Calculated properties

[r2SCAN+rVV10] hexagonal BaIn2Bi2 [P63/mmc]: density of states at the Fermi level = 0.008 per eV per atom
[DFT-r2SCAN] Ni2ZnAl [P4/mmm]: density of states at the Fermi level = 0.48 per eV per atom
[DFT-r2SCAN] orthorhombic Cu3MnS4 [Pmn21]: density of states at the Fermi level = 0.42 per eV per atom
[DFT-r2SCAN] hexagonal Zr3Pd2ZnAl3 [P-62m]: density of states at the Fermi level = 0.58 per eV per atom